Li2GeS3 (Cc) / GGA-PBE / mean distance from the Li site to its 4 nearest neighbours 2.457 Å
LiIn5Te8 (C2) / GGA-PBEsol (remark: doubtful) / mean distance from the Li site to its 4 nearest neighbours 2.728 Å
monoclinic Li₄LaCaGe₄ (C2/m, #12) / GGA-PBE / mean distance from the Li site to its 4 nearest neighbours 2.671 Å
monoclinic Al₂Li₂Se₃Te (C2, #5) / GGA-PBE / mean distance from the Li site to its 4 nearest neighbours 2.637 Å